Simulation summary

crystal & system & theory & remark & result \\
\hline
α-cristobalite SiO$_2$(101) surface with 4.9 single silanol groups/nm² & reaction O-BMe2* + NH3 → O-BMe(NH2)* + CH4 (co-reactant's ligand exchange; following O-H* + BMe3 → O-BMe2* + CH4; the grafted B is bonded to one O of the surface), cell area 1.63 nm² & transition-state theory on r2SCAN+rVV10 & this method missed its lab check on barriers & log10 of the rate of crossing the barrier in s⁻¹ (from the gas at 1 Torr, per free site, 100 °C) -8.6; log10 of the rate of crossing the barrier in s⁻¹ (from the gas at 1 Torr, per free site, 200 °C) -6.9; log10 of the rate of crossing the barrier in s⁻¹ (from the gas at 1 Torr, per free site, 300 °C) -5.9; log10 of the rate of crossing the barrier in s⁻¹ (from the gas at 1 Torr, per free site, 400 °C) -5.1; log10 of the rate constant of crossing the barrier in s⁻¹ (from the adsorbed state, 100 °C) -7.9; log10 of the rate constant of crossing the barrier in s⁻¹ (from the adsorbed state, 200 °C) -3.8 \\
fluorinated α-Al2O3(0001), with 10.2 F per nm² & ligand transfer F* + SiCl(CH3)3 → Cl* + SiF(CH3)3, which hands Cl to a top Al atom (originally bonded to 2 O and 2 F), 1.37 nm² cell & transition-state theory on r2SCAN+rVV10 & this method missed its lab check on barriers; the products lie above the transition state; the starting site has a lower form & log10 of the rate of crossing the barrier in s⁻¹ (from the gas at 1 Torr, per free site, 150 °C) 3.8; log10 of the rate of crossing the barrier in s⁻¹ (from the gas at 1 Torr, per free site, 250 °C) 3.2; log10 of the rate of crossing the barrier in s⁻¹ (from the gas at 1 Torr, per free site, 350 °C) 2.8; log10 of the rate constant of crossing the barrier in s⁻¹ (from the adsorbed state, 150 °C) 6.4; log10 of the rate constant of crossing the barrier in s⁻¹ (from the adsorbed state, 250 °C) 7.5; log10 of the rate constant of crossing the barrier in s⁻¹ (from the adsorbed state, 350 °C) 8.3 \\
Si(110), with one H on each top Si atom & etch step (*Si)(*SiH)2Si• + C2F6(g) → (*Si)(*SiH)2SiF + CF3(CF2)(g) (the dangling bond taking F from C2F6), 1.25 nm² cell & transition-state theory on r2SCAN+rVV10 & this method missed its lab check on barriers; semilocal DFT tends to lower or remove radicals' barriers & log10 of the rate of crossing the barrier in s⁻¹ (from the gas at 1 Torr, per free site, 25 °C) -13.1; log10 of the rate of crossing the barrier in s⁻¹ (from the gas at 1 Torr, per free site, 250 °C) -6.4; log10 of the rate of crossing the barrier in s⁻¹ (from the gas at 1 Torr, per free site, 600 °C) -2.7; log10 of the rate constant of crossing the barrier in s⁻¹ (from the adsorbed state, 25 °C) -4.4; log10 of the rate constant of crossing the barrier in s⁻¹ (from the adsorbed state, 250 °C) 3.1 \\
AlN (10$\bar{1}$0) facet with one Al–NH$_2$ bond per top Al and one N–H bond per top N & reaction N-AlH2(NEtMe2)* + NH3 → N-AlH(NH2)(NEtMe2)* + H2 (co-reactant's ligand exchange; following N-H* + AlH3(NEtMe2) → N-AlH2(NEtMe2)* + H2; the grafted Al is bonded to one N and two NH2 of the surface), cell area 0.93 nm² & transition-state theory on r2SCAN+rVV10 & this method missed its lab check on barriers; a ligand had already left the adsorbed group, unlike in the equation; the reference surface relaxed to a lower form; the starting fragment isn't quite the equation's & log10 of the rate of crossing the barrier in s⁻¹ (from the gas at 1 Torr, per free site, 100 °C) -2.2; log10 of the rate of crossing the barrier in s⁻¹ (from the gas at 1 Torr, per free site, 200 °C) -1.5; log10 of the rate of crossing the barrier in s⁻¹ (from the gas at 1 Torr, per free site, 300 °C) -1.0; log10 of the rate of crossing the barrier in s⁻¹ (from the gas at 1 Torr, per free site, 400 °C) -0.6; log10 of the rate constant of crossing the barrier in s⁻¹ (from the adsorbed state, 100 °C) 3.5; log10 of the rate constant of crossing the barrier in s⁻¹ (from the adsorbed state, 200 °C) 5.3 \\
fluorine-terminated m-ZrO$_2$($\bar{1}$11) with a F surface density of 18.0 nm⁻² & ligand transfer F* + AlCl(CH3)2 → CH3* + AlFCl(CH3), which hands CH3 to a top Zr atom (originally bonded to 5 F and 3 O; already with 2 CH3 in place of as many F), 1.33 nm² supercell & transition-state theory on rev-vdW-DF2//r2SCAN+rVV10 & r2SCAN+rVV10 missed its lab check on barriers; a higher saddle may lie on the way; a surface atom is also pulled from its site; the barrier may be largely the molecule's release from another site; the products lie above the transition state; the starting surface has a lower form; the surface is metastable, as it has a lower form & log10 of the rate of crossing the barrier in s⁻¹ (from the gas at 1 Torr, per free site, 150 °C) -4.4; log10 of the rate of crossing the barrier in s⁻¹ (from the gas at 1 Torr, per free site, 250 °C) -3.7; log10 of the rate of crossing the barrier in s⁻¹ (from the gas at 1 Torr, per free site, 350 °C) -3.2; log10 of the rate constant of crossing the barrier in s⁻¹ (from the adsorbed state, 150 °C) -4.0; log10 of the rate constant of crossing the barrier in s⁻¹ (from the adsorbed state, 250 °C) -0.9; log10 of the rate constant of crossing the barrier in s⁻¹ (from the adsorbed state, 350 °C) 1.2 \\
zinc-blende ZnS(110), with one H2S for each top Zn, a third of them split into SH and H & reaction S-H* + Si2Cl6 → S-Si(SiCl3)Cl2* + HCl (first ligand exchange; SiCl3 = trichlorosilyl), 1.22 nm² cell & transition-state theory on rev-vdW-DF2//r2SCAN+rVV10 & r2SCAN+rVV10 missed its lab check on barriers; the reference surface relaxed to a lower form & log10 of the rate of crossing the barrier in s⁻¹ (from the gas at 1 Torr, per free site, 100 °C) -4.0; log10 of the rate of crossing the barrier in s⁻¹ (from the gas at 1 Torr, per free site, 200 °C) -3.3; log10 of the rate of crossing the barrier in s⁻¹ (from the gas at 1 Torr, per free site, 300 °C) -2.9; log10 of the rate of crossing the barrier in s⁻¹ (from the gas at 1 Torr, per free site, 400 °C) -2.5; log10 of the rate constant of crossing the barrier in s⁻¹ (from the adsorbed state, 100 °C) 3.4; log10 of the rate constant of crossing the barrier in s⁻¹ (from the adsorbed state, 200 °C) 5.1 \\
hydroxylated m-HfO$_2$(001) slab carrying 7.6 bridging OH groups per square nanometre & reaction O-AlEt2* + H2O → O-AlEt(OH)* + C2H6 (co-reactant's ligand exchange; following O-H* + AlEt3 → O-AlEt2* + C2H6; the grafted Al is bonded to two O of the surface), cell area 1.06 nm² & transition-state theory on HSE06-D3(BJ)//r2SCAN+rVV10 & r2SCAN+rVV10 missed its lab check on barriers; the barrier may be largely the molecule's release from another site & log10 of the rate of crossing the barrier in s⁻¹ (from the gas at 1 Torr, per free site, 200 °C) 3.0; log10 of the rate of crossing the barrier in s⁻¹ (from the gas at 1 Torr, per free site, 300 °C) 2.7; log10 of the rate of crossing the barrier in s⁻¹ (from the gas at 1 Torr, per free site, 400 °C) 2.5; log10 of the rate constant of crossing the barrier in s⁻¹ (from the adsorbed state, 100 °C) 2.5; log10 of the rate constant of crossing the barrier in s⁻¹ (from the adsorbed state, 200 °C) 4.4; log10 of the rate constant of crossing the barrier in s⁻¹ (from the adsorbed state, 300 °C) 5.6 \\
β-Si$_3$N$_4$(0001) surface with 6.0 NH$_2$/nm² and 6.0 NH/nm² & reaction N-SiH2Cl* + N → N-SiHCl* + NH (hydrogen abstraction by a radical; following N-H* + SiH2Cl2 → N-SiH2Cl* + HCl; the grafted Si is bonded to one NH of the surface), cell area 1.50 nm² & transition-state theory on rev-vdW-DF2//r2SCAN+rVV10 & not checked against measurements & log10 of the rate of crossing the barrier in s⁻¹ (from the gas at 1 Torr, per free site, 100 °C) 3.9; log10 of the rate of crossing the barrier in s⁻¹ (from the gas at 1 Torr, per free site, 200 °C) 4.1; log10 of the rate of crossing the barrier in s⁻¹ (from the gas at 1 Torr, per free site, 300 °C) 4.2; log10 of the rate of crossing the barrier in s⁻¹ (from the gas at 1 Torr, per free site, 400 °C) 4.4; log10 of the rate constant of crossing the barrier in s⁻¹ (from the adsorbed state, 100 °C) 10.0 \\